Within r2SCAN+rVV10, Rb2Tl2SnCl6 (C2/m, no. 12) is found to have a mean Bader atomic volume of rubidium of 27.8 Å^3, a mean Bader atomic volume of thallium of 33.0 Å^3, a mean Bader atomic volume of tin of 22.4 Å^3 and a mean Bader atomic volume of chlorine of 34.7 Å^3.

Within r2SCAN, KSn(SO4)F (P-1) is found to have a mean Bader atomic volume of potassium of 19.6 Å^3, a mean Bader atomic volume of tin of 24.4 Å^3, a mean Bader atomic volume of sulfur of 3.6 Å^3, a mean Bader atomic volume of oxygen of 17.1 Å^3 and a mean Bader atomic volume of fluorine of 15.9 Å^3.